First-principles data

Si-O cleavage by aqueous HF/HCl in a Si(OSiH3)2F-OSiH3 cluster representing SiO2, reactants plus 3 explicit H2O, preformed etchant complex conc. 1 M, associative mechanism
functional: r2SCAN-D4/SMD//B3LYP-D4
remark: this method missed its lab check
Gibbs free energy of the reactant complex relative to the separated reactants at 25 °C: 29.9 kJ mol⁻¹
relative Gibbs energy of TS1 (Si-F bond forming and H transfer, 25 °C, separated reactants taken as zero): 61.7 kJ mol⁻¹
Gibbs free energy of the first intermediate (adduct) relative to the separated reactants at 25 °C: 45.4 kJ mol⁻¹
relative Gibbs energy of TS2 (hydrogen transfer, 25 °C, separated reactants as zero): 48.4 kJ mol⁻¹
free energy of intermediate 2 (an adduct) with respect to the isolated reactants at 25 °C: 49.5 kJ mol⁻¹
ΔGPC relative to isolated reactants (T = 25 °C): 31.9 kJ mol⁻¹

Si–Si bond oxidation in SiH(SiH3)2-SiH3 (Si cluster model) by aqueous ClO⁻, 3 additional explicit water molecules, 1 M etchant, single-step oxidation
functional: r2SCAN-D4/SMD//B3LYP-D4
remark: this method missed its lab check
Gibbs free energy of the reactant complex relative to the separated reactants at 25 °C: 37.8 kJ mol⁻¹
Gibbs energy of the transition state relative to the separated reactants (2 Si-O bonds form, Si-Si breaks and O-Cl breaks, 25 °C): 31.4 kJ/mol
ΔGPC relative to isolated reactants (T = 25 °C): -424.5 kJ mol⁻¹

aqueous cleavage of the Si-O bond of SiH(OH)2-OSiH3 (a cluster model of hydrogen silsesquioxane) by acid hydrolysis with H3O⁺, microsolvated by 3 extra waters, 1 mol/L etchant, associative route
functional: LC-ωPBE-D3(BJ)/SMD//B3LYP-D4
remark: this method missed its lab check; probably too high, as the hydronium must stay beside the bond
Gibbs free energy of the reactant complex relative to the separated reactants at 25 °C: 35.8 kJ mol⁻¹
relative Gibbs energy of TS1 (Si-O bond forming and H transfer, 25 °C, separated reactants taken as zero): 85.0 kJ mol⁻¹
ΔG(INT) vs. separated reactants (adduct, 25 °C): 80.7 kJ mol⁻¹
ΔG(separated reactants → TS2) for Si–O bond cleavage with transfer of hydrogen at 25 °C: 82.5 kJ mol⁻¹
ΔGPC relative to isolated reactants (T = 25 °C): 49.9 kJ mol⁻¹

the aqueous cleavage of the Si-O bond of Si(OH)2F-OSi(OH)3 (a cluster model of SiO2) by HF with H3O⁺, 3 further explicit waters, etchant at 1 mol/L, its parts already together, associative path
functional: ωB97M-V/SMD//B3LYP-D4
remark: this method missed its lab check
Gibbs free energy of the reactant complex relative to the separated reactants at 25 °C: 24.9 kJ mol⁻¹
relative Gibbs energy of TS1 (Si-F bond forming and H transfer, 25 °C, separated reactants taken as zero): 39.5 kJ mol⁻¹
Gibbs free energy of the first intermediate (adduct) relative to the separated reactants at 25 °C: 28.8 kJ mol⁻¹
relative Gibbs energy of TS2 (hydrogen transfer, 25 °C, separated reactants as zero): 30.9 kJ mol⁻¹
free energy of intermediate 2 (an adduct) with respect to the isolated reactants at 25 °C: 28.1 kJ mol⁻¹
Gibbs free energy of TS3 (Si-O bond cleavage) relative to the separated reactants at 25 °C: 33.3 kJ mol⁻¹